Calculated properties

We ran a collision-limit estimate on PBE0-D3(BJ) with Lindemann falloff on the gas-phase reaction chd → cyclo[CH2CHCHCHCHCH] + H (chd: 1,3-cyclohexadiene) (remark: not checked against measurements) and found that its log k upper limit (base 10, k in s⁻¹) at 300 °C and 100 Pa N$_2$ is -10.2.
When a surface Mg atom (bonded to 5 O, and to C of the adsorbate; level with the adsorbate-free surface's top heavy atom) beside intact adsorbed AlMe3 on bare MgO(100) (coverage 0.71 per nm²) is calculated with r2SCAN on r2SCAN+rVV10 geometries, the ground-state partial charge on Mg from Bader analysis is 1.68 e and the q$_{Bader}$(Mg) with the core hole (hole charge included) is 2.26 e.
When the reaction HfCp(NMe2)3 → C11H22HfN3* + H* (by C-H scission, with the H going to the surface's N; HfCp(NMe2)3 = (cyclopentadienyl)tris(dimethylamido)hafnium) on clean TiN (100) facet (at a gas pressure of 10 Pa, in a 1.16 nm² simulation cell) is calculated with transition-state theory on rev-vdW-DF2//r2SCAN+rVV10 (remark: this method missed its lab check on sticking probabilities; crowded by its periodic images; the product can fall back, so it assumes a further step that takes 1 s; with estimated vibrations), the lg(r$_{net}$ / s⁻¹) per site, competing pathways excluded, T = 150 °C is -13.2, the lg(r$_{net}$ / s⁻¹) per site, competing pathways excluded, T = 250 °C is -14.4, the lg(r$_{net}$ / s⁻¹) per site, competing pathways excluded, T = 350 °C is -15.3 and the lg(r$_{net}$ / s⁻¹) per site, competing pathways excluded, T = 450 °C is -15.9.
We ran transition-state theory on rev-vdW-DF2//r2SCAN+rVV10 on the reaction O-H* + HfCl4 → O-HfCl3* + HCl on amorphous Ta$_2$O$_5$ with 4.7 OH/nm² (at a gas pressure of 10 Pa, in a 1.27 nm² simulation cell) (remark: this method missed its lab check on sticking probabilities; a lower path may exist; one patch of a glass that a learned potential made; the slab has a lower form; with estimated vibrations) and found that its Arrhenius activation energy of the surface reaction starting from the adsorbed state at 250 °C is 0.58 eV, its log10 of the rate constant from the adsorbed state in s⁻¹ at 250 °C is 8.0, its log10(k$_{rev}$/s⁻¹) at 250 °C is 9.0 and its log10 of the reaction probability at 250 °C is 0.0.
When Fe single atom on pristine 2D hexagonal bilayer SiO$_2$, free-standing is calculated with r2SCAN+rVV10 (remark: this method missed its lab check), the binding energy at the most stable site, relative to the free atom (positive = bound) is 0.21 eV, the transition-state energy for penetration relative to the free atom is 0.19 eV, the energy of the Fe atom at its global minimum site, bulk Fe as reference is 4.67 eV and the saddle-point energy for Fe permeation through the sheet, relative to bulk Fe is 5.08 eV.
When the reaction [C2H5O]* + Ru(EtCp)2 → EtCp* + [C2H5O]Ru(EtCp) (Ru(EtCp)2 = bis(ethylcyclopentadienyl)ruthenium) at a full inhibitor layer of ethanol (bound by EtOH → C2H5O* + ½ H2; 5.4 per nm²), less one molecule per cell, on bare Co(0001) surface (at a gas pressure of 10 Pa, in a 1.47 nm² simulation cell) is calculated with transition-state theory on rev-vdW-DF2//r2SCAN+rVV10 (remark: not checked against measurements; a lower path may exist; from a constrained structure, not a true saddle; the reference layer relaxed to a lower form; with estimated vibrations), the log10 of the rate constant from the adsorbed state in s⁻¹ at 250 °C is -23.7.
When the reaction Al-O + HBr → Al-Br + H-O of one molecule with one Al-O bond in amorphous-phase Al$_2$O$_3$ (for one representative 1.74 Å Al–O bond, attacked Al coordinated by 4 O, leaving O by 3 Al, at 114° and 116° to the breaking bond) is calculated with r2SCAN+rVV10 (remark: this method missed its lab check on reaction energies; a learned potential made the glass; other bonds change too; the search is unsure in glasses with a metal; the attacked bond doesn't fully break), the reaction free energy (25 °C, 1 bar of each gas) is 1.77 eV, the reaction free energy (400 °C, 1 bar of each gas) is 2.39 eV and the reaction free energy (900 °C, 1 bar of each gas) is 3.18 eV.
We ran r2SCAN+rVV10 on Hf(NMe2)4 adsorbed on θ-TaN(0001), with a full layer of NH in the places of the next N (coverage 1.12 × 10¹⁴ cm⁻², molecular state) (remark: an idealized termination) and found that its minimum non-bonding separation of adsorbate Hf from surface H is 3.40 Å and its largest Hf-N bond length change upon adsorption is 0.011 Å.